## [Co(C₅HF₆O₂)(H₂O)₄]⁺(aq), octahedral, quartet, ligand bound by 2 carbonyl O; ligand, in any protonation state: hexafluoroacetylacetonate
ωB97M-V/SMD//B3LYP-D4 with no outer waters results
Wiberg bond order from Co to the ligand's carbonyl O: 0.18
lowest Wiberg bond order from Co to water: 0.15
highest Wiberg bond order from Co to water: 0.16